Simulation summary

r²SCAN run on La2Co5Ga2 (10-14) (R-3m) finished: γ_surf = 1.33 J m-2
r2SCAN+rVV10 run on KLiAgSbSe2S2 (110) (C2) finished: γ_surf = 0.35 J m-2
r²SCAN run on Ba2C3 (101) (Pnnm) finished: γ_surf = 0.50 J m-2
r²SCAN run on dibarium silicide (Ba2Si) (P-62m), (10-11)-oriented surface finished: γ_surf = 0.50 J m-2